With r2SCAN+rVV10, we obtain for a free-standing (101) film of 6 cation layers cut from tetragonal (P42/nmc) Hf0.5Zr0.5O2 (indexed on a 3.6 × 3.6 × 5.2 Å cell, Hf and Zr in alternate planes, 1×2 cell, bare, doped with 1 Si for Hf per 90 Å² cell, dopants in the outermost cation layer at the face with the lower vacuum level before doping) (remark: not checked against measurements) an average effective coordination number (ECN) of silicon atoms of 3.9, a mean distance from Si to its bonded neighbours of 1.643 angstrom, an average q$_{Bader}$(Si) of 3.19 e and a mean bond-vector change far from the dopant atoms of 0.03 angstrom.